Calculated properties

| compound | system | functional | remark | unit-cell parameter [Å] | change in the vacuum-to-vacuum electric potential difference, top minus bottom [mV] | out-of-plane 2D switchable polarisation (magnitude of ΔPz/2) [pC/m] |
|---|---|---|---|---|---|---|
| bilayer of PtSSe (Se-Pt-S from the bottom) on GaS sliding from AbbA BcA to AbbA CaB stacking | site letters run upward, cations lowercase and anions uppercase, layers constrained to equal in-plane lattice constants | rev-vdW-DF2 | not checked against measurements | 3.614 | 93.3 | 0.413 |